rhombohedral Zn2ScSbO6 (R3, rhombohedral), neutral O-site vacancy by r2SCAN meta-GGA => change of the net moment by a vacancy 0.00 μB
tetragonal MnPt8 intermetallic (I4/mmm, tetragonal), (110)-oriented surface by r2SCAN meta-GGA => surface energy 1.98 J/m²
tetragonal cobalt nickel silicide CoNiSi4 (P4/mmm, tetragonal), magnesium dissolved at low concentration by r2SCAN meta-GGA => heat of solution of Mg 0.60 eV, heat of solution of Mg at saturation 0.92 eV, change of volume by one atom of Mg 6.5 Å³
monoclinic LiMn3O(PO4)3 (P2_1/m, monoclinic) by r²SCAN+U => volume 11.5 Å³ per atom